formula & symmetry & case & functional & remark & result \\
\hline
Au$_5$Rb & P6/mmm & r2SCAN structure & LAK + Boltzmann transport with a constant relaxation time & the same calculation in r2SCAN missed its lab check on Hall coefficients for a constant mean free path; a component's sign depends on the scattering that is assumed & weak-field ordinary Hall coefficient at 295 K with the magnetic field along the a axis 0.395 ×10⁻¹⁰ m³/C; R$_H$ (ordinary, B → 0, B ∥ c, T = 295 K, negative if electron-like) -2.08 ×10⁻¹⁰ m³/C; directional mean of the ordinary Hall coefficient for ω$_{cτ}$ ≪ 1 at 295 K (R$_H$ < 0 for electrons) -0.429 ×10⁻¹⁰ m³/C \\
HfSiW & Pnma & r2SCAN structure, axes b < a < c & LAK + Boltzmann transport with a constant mean free path & the same calculation in r2SCAN missed its lab check; a component's sign depends on the scattering that is assumed & weak-field ordinary Hall coefficient at 295 K with the magnetic field along the a axis -0.295 ×10⁻¹⁰ m³/C; ordinary low-field Hall coefficient R$_H$ for B ∥ b at 295 K (negative for electrons) -3.44 ×10⁻¹⁰ m³/C; R$_H$ (ordinary, B → 0, B ∥ c, T = 295 K, negative if electron-like) 0.244 ×10⁻¹⁰ m³/C; directional mean of the ordinary Hall coefficient for ω$_{cτ}$ ≪ 1 at 295 K (R$_H$ < 0 for electrons) -1.16 ×10⁻¹⁰ m³/C \\
YNiP & P63/mmc & r2SCAN structure & r2SCAN+SOC + Boltzmann transport with a constant mean free path & the same calculation in r2SCAN missed its lab check & weak-field ordinary Hall coefficient at 295 K with the magnetic field along the a axis -3.02 ×10⁻¹⁰ m³/C; R$_H$ (ordinary, B → 0, B ∥ c, T = 295 K, negative if electron-like) 6.75 ×10⁻¹⁰ m³/C; directional mean of the ordinary Hall coefficient for ω$_{cτ}$ ≪ 1 at 295 K (R$_H$ < 0 for electrons) 0.238 ×10⁻¹⁰ m³/C \\
C14 YOs2 & P63/mmc & r2SCAN structure & PBEsol + Boltzmann transport with a constant relaxation time & the same calculation in r2SCAN missed its lab check on Hall coefficients for a constant mean free path; a component's sign depends on the scattering that is assumed & weak-field ordinary Hall coefficient at 295 K with the magnetic field along the a axis 2.03 ×10⁻¹⁰ m³/C; R$_H$ (ordinary, B → 0, B ∥ c, T = 295 K, negative if electron-like) -1.93 ×10⁻¹⁰ m³/C; directional mean of the ordinary Hall coefficient for ω$_{cτ}$ ≪ 1 at 295 K (R$_H$ < 0 for electrons) 0.710 ×10⁻¹⁰ m³/C \\
RhSn$_2$ & Cmce & r2SCAN structure, axes b < c < a & PBEsol + Boltzmann transport with a constant mean free path & the same calculation in r2SCAN missed its lab check; so anisotropic that a polycrystal's value can lie far from the mean & weak-field ordinary Hall coefficient at 295 K with the magnetic field along the a axis 0.047 ×10⁻¹⁰ m³/C; ordinary low-field Hall coefficient R$_H$ for B ∥ b at 295 K (negative for electrons) 9.69 ×10⁻¹⁰ m³/C; R$_H$ (ordinary, B → 0, B ∥ c, T = 295 K, negative if electron-like) 7.17 ×10⁻¹⁰ m³/C; directional mean of the ordinary Hall coefficient for ω$_{cτ}$ ≪ 1 at 295 K (R$_H$ < 0 for electrons) 5.63 ×10⁻¹⁰ m³/C \\
Ga$_3$Zr$_2$ & Fdd2 & r2SCAN structure, axes c < a < b & PBEsol + Boltzmann transport with a constant relaxation time & the same calculation in r2SCAN missed its lab check on Hall coefficients for a constant mean free path & weak-field ordinary Hall coefficient at 295 K with the magnetic field along the a axis 2.24 ×10⁻¹⁰ m³/C; ordinary low-field Hall coefficient R$_H$ for B ∥ b at 295 K (negative for electrons) 0.456 ×10⁻¹⁰ m³/C; R$_H$ (ordinary, B → 0, B ∥ c, T = 295 K, negative if electron-like) 6.08 ×10⁻¹⁰ m³/C; directional mean of the ordinary Hall coefficient for ω$_{cτ}$ ≪ 1 at 295 K (R$_H$ < 0 for electrons) 2.92 ×10⁻¹⁰ m³/C \\
ReSiTi & P$\bar{6}$2m & r2SCAN structure & HSE06 + Boltzmann transport with a constant relaxation time & the same calculation in r2SCAN missed its lab check on Hall coefficients for a constant mean free path; so anisotropic that a polycrystal's value can lie far from the mean & weak-field ordinary Hall coefficient at 295 K with the magnetic field along the a axis 8.88 ×10⁻¹⁰ m³/C; R$_H$ (ordinary, B → 0, B ∥ c, T = 295 K, negative if electron-like) 6.06 ×10⁻¹⁰ m³/C; directional mean of the ordinary Hall coefficient for ω$_{cτ}$ ≪ 1 at 295 K (R$_H$ < 0 for electrons) 7.94 ×10⁻¹⁰ m³/C \\
Al$_2$LaZn$_2$ & I4/mmm & r2SCAN structure & LAK + Boltzmann transport with a constant mean free path & the same calculation in r2SCAN missed its lab check; a component's sign depends on the scattering that is assumed & weak-field ordinary Hall coefficient at 295 K with the magnetic field along the a axis 7.60 ×10⁻¹⁰ m³/C; R$_H$ (ordinary, B → 0, B ∥ c, T = 295 K, negative if electron-like) 1.76 ×10⁻¹⁰ m³/C; directional mean of the ordinary Hall coefficient for ω$_{cτ}$ ≪ 1 at 295 K (R$_H$ < 0 for electrons) 5.66 ×10⁻¹⁰ m³/C \\
Al$_6$Re & Cmcm & r2SCAN structure, axes b < a < c & PBEsol + Boltzmann transport with a constant relaxation time & the same calculation in r2SCAN missed its lab check on Hall coefficients for a constant mean free path; the mean Hall coefficient's sign depends on the scattering that is assumed; so anisotropic that a polycrystal's value can lie far from the mean & weak-field ordinary Hall coefficient at 295 K with the magnetic field along the a axis 0.682 ×10⁻¹⁰ m³/C; ordinary low-field Hall coefficient R$_H$ for B ∥ b at 295 K (negative for electrons) 1.13 ×10⁻¹⁰ m³/C; R$_H$ (ordinary, B → 0, B ∥ c, T = 295 K, negative if electron-like) 0.844 ×10⁻¹⁰ m³/C; directional mean of the ordinary Hall coefficient for ω$_{cτ}$ ≪ 1 at 295 K (R$_H$ < 0 for electrons) 0.886 ×10⁻¹⁰ m³/C \\
pararammelsbergite (nickel diarsenide) & - & r2SCAN structure, axes a < b < c & r2SCAN + Boltzmann transport with a constant mean free path & this method missed its lab check; a component's sign depends on the scattering that is assumed; the bands' parts of the mean Hall coefficient nearly cancel, so unequal scattering could change even its sign & weak-field ordinary Hall coefficient at 295 K with the magnetic field along the a axis -8.84 ×10⁻¹⁰ m³/C; ordinary low-field Hall coefficient R$_H$ for B ∥ b at 295 K (negative for electrons) 6.46 ×10⁻¹⁰ m³/C; R$_H$ (ordinary, B → 0, B ∥ c, T = 295 K, negative if electron-like) -8.61 ×10⁻¹⁰ m³/C; directional mean of the ordinary Hall coefficient for ω$_{cτ}$ ≪ 1 at 295 K (R$_H$ < 0 for electrons) -3.66 ×10⁻¹⁰ m³/C \\
Al$_2$Ba$_3$Ge$_2$ & Immm & r2SCAN structure, axes a < b < c & r2SCAN+SOC + Boltzmann transport with a constant mean free path & the same calculation in r2SCAN missed its lab check; a component's sign depends on the scattering that is assumed; so anisotropic that a polycrystal's value can lie far from the mean & weak-field ordinary Hall coefficient at 295 K with the magnetic field along the a axis 28.7 ×10⁻¹⁰ m³/C; ordinary low-field Hall coefficient R$_H$ for B ∥ b at 295 K (negative for electrons) -17.5 ×10⁻¹⁰ m³/C; R$_H$ (ordinary, B → 0, B ∥ c, T = 295 K, negative if electron-like) -1.13 ×10⁻¹⁰ m³/C; directional mean of the ordinary Hall coefficient for ω$_{cτ}$ ≪ 1 at 295 K (R$_H$ < 0 for electrons) 3.37 ×10⁻¹⁰ m³/C \\
B$_2$CLu & Pbam & r2SCAN structure, axes c < a < b & r2SCAN+SOC + Boltzmann transport with a constant relaxation time & the same calculation in r2SCAN missed its lab check on Hall coefficients for a constant mean free path; so anisotropic that a polycrystal's value can lie far from the mean & weak-field ordinary Hall coefficient at 295 K with the magnetic field along the a axis -1.27 ×10⁻¹⁰ m³/C; ordinary low-field Hall coefficient R$_H$ for B ∥ b at 295 K (negative for electrons) 2.18 ×10⁻¹⁰ m³/C; R$_H$ (ordinary, B → 0, B ∥ c, T = 295 K, negative if electron-like) 3.64 ×10⁻¹⁰ m³/C; directional mean of the ordinary Hall coefficient for ω$_{cτ}$ ≪ 1 at 295 K (R$_H$ < 0 for electrons) 1.52 ×10⁻¹⁰ m³/C \\
potarite (HgPd) & - & r2SCAN structure & HSE06 + Boltzmann transport with a constant relaxation time & the same calculation in r2SCAN missed its lab check on Hall coefficients for a constant mean free path & weak-field ordinary Hall coefficient at 295 K with the magnetic field along the a axis -0.625 ×10⁻¹⁰ m³/C; R$_H$ (ordinary, B → 0, B ∥ c, T = 295 K, negative if electron-like) 0.981 ×10⁻¹⁰ m³/C; directional mean of the ordinary Hall coefficient for ω$_{cτ}$ ≪ 1 at 295 K (R$_H$ < 0 for electrons) -0.090 ×10⁻¹⁰ m³/C \\
1T-cobalt ditelluride & - & r2SCAN structure & LAK + Boltzmann transport with a constant mean free path & the same calculation in r2SCAN missed its lab check; without dispersion, so weakly bound layers or chains may lie too far apart; so anisotropic that a polycrystal's value can lie far from the mean & weak-field ordinary Hall coefficient at 295 K with the magnetic field along the a axis 2.76 ×10⁻¹⁰ m³/C; R$_H$ (ordinary, B → 0, B ∥ c, T = 295 K, negative if electron-like) 4.20 ×10⁻¹⁰ m³/C; directional mean of the ordinary Hall coefficient for ω$_{cτ}$ ≪ 1 at 295 K (R$_H$ < 0 for electrons) 3.24 ×10⁻¹⁰ m³/C \\
beta-Ni$_3$Sb & - & r2SCAN structure & r2SCAN+SOC + Boltzmann transport with a constant mean free path & the same calculation in r2SCAN missed its lab check; the lattice has imaginary phonons at 295 K in one or more functionals & 295 K ordinary Hall coeff. (low field, − for electrons, + for holes) 0.135 ×10⁻¹⁰ m³/C \\
Rh$_2$Sb & Pnma & r2SCAN structure, axes b < a < c & r2SCAN + Boltzmann transport with a constant mean free path & this method missed its lab check & weak-field ordinary Hall coefficient at 295 K with the magnetic field along the a axis 0.830 ×10⁻¹⁰ m³/C; ordinary low-field Hall coefficient R$_H$ for B ∥ b at 295 K (negative for electrons) 9.22 ×10⁻¹⁰ m³/C; R$_H$ (ordinary, B → 0, B ∥ c, T = 295 K, negative if electron-like) 2.79 ×10⁻¹⁰ m³/C; directional mean of the ordinary Hall coefficient for ω$_{cτ}$ ≪ 1 at 295 K (R$_H$ < 0 for electrons) 4.28 ×10⁻¹⁰ m³/C \\
BaAuSn3 & I4mm & r2SCAN structure & r2SCAN + Boltzmann transport with a constant relaxation time & this method missed its lab check on Hall coefficients for a constant mean free path; so anisotropic that a polycrystal's value can lie far from the mean & weak-field ordinary Hall coefficient at 295 K with the magnetic field along the a axis 9.31 ×10⁻¹⁰ m³/C; R$_H$ (ordinary, B → 0, B ∥ c, T = 295 K, negative if electron-like) 7.71 ×10⁻¹⁰ m³/C; directional mean of the ordinary Hall coefficient for ω$_{cτ}$ ≪ 1 at 295 K (R$_H$ < 0 for electrons) 8.78 ×10⁻¹⁰ m³/C \\
B2 InRh & - & r2SCAN structure & LAK + Boltzmann transport with a constant relaxation time & the same calculation in r2SCAN missed its lab check on Hall coefficients for a constant mean free path; the lattice has imaginary phonons at 295 K in one or more functionals; the mean Hall coefficient's sign depends on the scattering that is assumed & 295 K ordinary Hall coeff. (low field, − for electrons, + for holes) 1.82 ×10⁻¹⁰ m³/C \\
B2 ScAg & Pm-3m & r2SCAN structure & r2SCAN+SOC + Boltzmann transport with a constant mean free path & the same calculation in r2SCAN missed its lab check & 295 K ordinary Hall coeff. (low field, − for electrons, + for holes) 0.499 ×10⁻¹⁰ m³/C \\
BaCd$_2$ & Imma & r2SCAN structure, axes a < b < c & HSE06 + Boltzmann transport with a constant mean free path & the same calculation in r2SCAN missed its lab check; the mean Hall coefficient's sign depends on the scattering that is assumed & weak-field ordinary Hall coefficient at 295 K with the magnetic field along the a axis -6.75 ×10⁻¹⁰ m³/C; ordinary low-field Hall coefficient R$_H$ for B ∥ b at 295 K (negative for electrons) 4.63 ×10⁻¹⁰ m³/C; R$_H$ (ordinary, B → 0, B ∥ c, T = 295 K, negative if electron-like) -12.6 ×10⁻¹⁰ m³/C; directional mean of the ordinary Hall coefficient for ω$_{cτ}$ ≪ 1 at 295 K (R$_H$ < 0 for electrons) -4.90 ×10⁻¹⁰ m³/C \\
Pd5Cu5B2 & F-43m & r2SCAN structure & LAK + Boltzmann transport with a constant relaxation time & the same calculation in r2SCAN missed its lab check on Hall coefficients for a constant mean free path; may not be converged & 295 K ordinary Hall coeff. (low field, − for electrons, + for holes) -4.44 ×10⁻¹⁰ m³/C \\
CGaTi$_2$ MAX phase & P6$_3$/mmc & r2SCAN structure & LAK + Boltzmann transport with a constant mean free path & the same calculation in r2SCAN missed its lab check; the mean Hall coefficient's sign depends on the scattering that is assumed; so anisotropic that a polycrystal's value can lie far from the mean & weak-field ordinary Hall coefficient at 295 K with the magnetic field along the a axis -0.346 ×10⁻¹⁰ m³/C; R$_H$ (ordinary, B → 0, B ∥ c, T = 295 K, negative if electron-like) 2.01 ×10⁻¹⁰ m³/C; directional mean of the ordinary Hall coefficient for ω$_{cτ}$ ≪ 1 at 295 K (R$_H$ < 0 for electrons) 0.439 ×10⁻¹⁰ m³/C \\
half-Heusler MgNiSb & F$\bar{4}$3m & r2SCAN structure & r2SCAN + Boltzmann transport with a constant relaxation time & this method missed its lab check on Hall coefficients for a constant mean free path & 295 K ordinary Hall coeff. (low field, − for electrons, + for holes) 1.76 ×10⁻¹⁰ m³/C \\
Y2BiO2 & I4/mmm & r2SCAN structure & PBEsol + Boltzmann transport with a constant mean free path & the same calculation in r2SCAN missed its lab check; may not be converged; so anisotropic that a polycrystal's value can lie far from the mean; numerically unsure, as it hardly conducts in one direction & weak-field ordinary Hall coefficient at 295 K with the magnetic field along the a axis -5.22 ×10⁻¹⁰ m³/C; R$_H$ (ordinary, B → 0, B ∥ c, T = 295 K, negative if electron-like) 0.014 ×10⁻¹⁰ m³/C; directional mean of the ordinary Hall coefficient for ω$_{cτ}$ ≪ 1 at 295 K (R$_H$ < 0 for electrons) -3.47 ×10⁻¹⁰ m³/C \\
BaMg$_2$Pb$_2$ & P4/nmm & r2SCAN structure & r2SCAN + Boltzmann transport with a constant mean free path & this method missed its lab check; the mean Hall coefficient's sign depends on the scattering that is assumed; so anisotropic that a polycrystal's value can lie far from the mean; numerically unsure, as it hardly conducts in one direction & weak-field ordinary Hall coefficient at 295 K with the magnetic field along the a axis 8.72 ×10⁻¹⁰ m³/C; R$_H$ (ordinary, B → 0, B ∥ c, T = 295 K, negative if electron-like) 3.90 ×10⁻¹⁰ m³/C; directional mean of the ordinary Hall coefficient for ω$_{cτ}$ ≪ 1 at 295 K (R$_H$ < 0 for electrons) 7.11 ×10⁻¹⁰ m³/C \\
HfRuSb & F$\bar{4}$3m & - & RPBE + Boltzmann transport with electron-phonon scattering & the same calculation in r2SCAN missed its lab check on Hall coefficients for a constant mean free path & 295 K ordinary Hall coeff. (low field, − for electrons, + for holes) 2.59 ×10⁻¹⁰ m³/C; μ$_{Hall}$ (T = 295 K, e-ph scattering only) 4.9 cm²/(V s) \\
β-Bi$_2$Pd & - & r2SCAN structure & HSE06 + Boltzmann transport with a constant relaxation time & the same calculation in r2SCAN missed its lab check on Hall coefficients for a constant mean free path; without dispersion, so weakly bound layers or chains may lie too far apart; the lattice has imaginary phonons at 295 K in one or more functionals & weak-field ordinary Hall coefficient at 295 K with the magnetic field along the a axis -1.25 ×10⁻¹⁰ m³/C; R$_H$ (ordinary, B → 0, B ∥ c, T = 295 K, negative if electron-like) -1.85 ×10⁻¹⁰ m³/C; directional mean of the ordinary Hall coefficient for ω$_{cτ}$ ≪ 1 at 295 K (R$_H$ < 0 for electrons) -1.45 ×10⁻¹⁰ m³/C \\
Cu$_4$KS$_3$ & P4/mmm & r2SCAN structure & PBEsol + Boltzmann transport with a constant relaxation time & the same calculation in r2SCAN missed its lab check on Hall coefficients for a constant mean free path; so anisotropic that a polycrystal's value can lie far from the mean & weak-field ordinary Hall coefficient at 295 K with the magnetic field along the a axis 10.5 ×10⁻¹⁰ m³/C; R$_H$ (ordinary, B → 0, B ∥ c, T = 295 K, negative if electron-like) 2.32 ×10⁻¹⁰ m³/C; directional mean of the ordinary Hall coefficient for ω$_{cτ}$ ≪ 1 at 295 K (R$_H$ < 0 for electrons) 7.74 ×10⁻¹⁰ m³/C \\
HgPbSr & P6$_3$mc & r2SCAN structure & r2SCAN + Boltzmann transport with a constant relaxation time & this method missed its lab check on Hall coefficients for a constant mean free path & weak-field ordinary Hall coefficient at 295 K with the magnetic field along the a axis -38.2 ×10⁻¹⁰ m³/C; R$_H$ (ordinary, B → 0, B ∥ c, T = 295 K, negative if electron-like) -88.5 ×10⁻¹⁰ m³/C; directional mean of the ordinary Hall coefficient for ω$_{cτ}$ ≪ 1 at 295 K (R$_H$ < 0 for electrons) -55.0 ×10⁻¹⁰ m³/C \\
orthorhombic perovskite NbO$_3$Sr & - & r2SCAN structure, axes a < c < b & HSE06 + Boltzmann transport with a constant relaxation time & the same calculation in r2SCAN missed its lab check on Hall coefficients for a constant mean free path & weak-field ordinary Hall coefficient at 295 K with the magnetic field along the a axis -3.03 ×10⁻¹⁰ m³/C; ordinary low-field Hall coefficient R$_H$ for B ∥ b at 295 K (negative for electrons) -2.94 ×10⁻¹⁰ m³/C; R$_H$ (ordinary, B → 0, B ∥ c, T = 295 K, negative if electron-like) -3.00 ×10⁻¹⁰ m³/C; directional mean of the ordinary Hall coefficient for ω$_{cτ}$ ≪ 1 at 295 K (R$_H$ < 0 for electrons) -2.99 ×10⁻¹⁰ m³/C \\
hexagonal CaLi$_2$ & - & r2SCAN structure & LAK + Boltzmann transport with a constant mean free path & the same calculation in r2SCAN missed its lab check; a component's sign depends on the scattering that is assumed & weak-field ordinary Hall coefficient at 295 K with the magnetic field along the a axis 0.080 ×10⁻¹⁰ m³/C; R$_H$ (ordinary, B → 0, B ∥ c, T = 295 K, negative if electron-like) -1.82 ×10⁻¹⁰ m³/C; directional mean of the ordinary Hall coefficient for ω$_{cτ}$ ≪ 1 at 295 K (R$_H$ < 0 for electrons) -0.555 ×10⁻¹⁰ m³/C \\
La$_3$Pt$_2$ & R$\bar{3}$ & r2SCAN structure & r2SCAN + Boltzmann transport with a constant relaxation time & this method missed its lab check on Hall coefficients for a constant mean free path; the mean Hall coefficient's sign depends on the scattering that is assumed & weak-field ordinary Hall coefficient at 295 K with the magnetic field along the a axis 0.113 ×10⁻¹⁰ m³/C; R$_H$ (ordinary, B → 0, B ∥ c, T = 295 K, negative if electron-like) 5.54 ×10⁻¹⁰ m³/C; directional mean of the ordinary Hall coefficient for ω$_{cτ}$ ≪ 1 at 295 K (R$_H$ < 0 for electrons) 1.92 ×10⁻¹⁰ m³/C \\